Within optB86b-vdW, Al2 B2 Fe1 in P4/mbm is found to have a magnetic moment of 0.02 μB per atom.

Within PBEsol, Co1 Fe2 Ge8 Ni1 in Immm (+1.6% biaxial strain in the (010) plane, other dimensions held) is found to have a magnetic moment of 0.10 μB per atom.

Ag1 Co4 in I4/m (on the lattice of RhCo4) was studied in r2SCAN, where its magnetic moment equals 1.44 μB per atom.

Within LDA, Hf2 S6 V1 in R-3 is found to have a magnetic moment of 0.11 μB per atom.

Within mBEEF, MnPd11 in Immm (spins ferromagnetic) is found to have a magnetic moment of 0.69 μB per atom.

Ca1 Co5 in P6/mmm was studied in LDA, where its magnetic moment equals 1.30 μB per atom.

Al1 Fe2 Ti1 in Fm-3m was studied in PBEsol, where its magnetic moment equals 0.23 μB per atom. Experimentally, Al1 Fe2 Ti1 (phase not stated) has a saturation moment per atom of 0.0275 μB (4.2 K).

Within sX-LDA, Ag2 Cr3 S8 Ta1 in R-3m (spins 120° order) is found to have a magnetic moment of 0.00 μB per atom.

Within TASK, Co4SiGe in Pmn21 is found to have a magnetic moment of 0.53 μB per atom.

Within PBEsol, Ag1 Cd2 Ce1 in Pm-3m is found to have a magnetic moment of 0.30 μB per atom.

Within HSE06, La1 Mn1 N1 Si1 in P4/nmm (spins ferromagnetic) is found to have a magnetic moment of 0.70 μB per atom.

Within PBEsol, Fe3 Ni1 Si4 in R3 (at 7.5 GPa) is found to have a magnetic moment of 0.24 μB per atom.

Ga1 Ni4 Pt4 in I4/mmm was studied in WC, where its magnetic moment equals 0.19 μB per atom.

Within LDA, Al1 Mn1 in Pm-3m (+2.4% biaxial strain in the (001) plane) is found to have a magnetic moment of 0.88 μB per atom.

Co1 Fe1 Sc2 in P4/mmm was studied in PBEsol, where its magnetic moment equals 0.12 μB per atom.

Within r2SCAN+rVV10, Co2 Ni1 Pt1 in P4/mmm (-2.4% biaxial strain in the (001) plane) is found to have a magnetic moment of 1.23 μB per atom.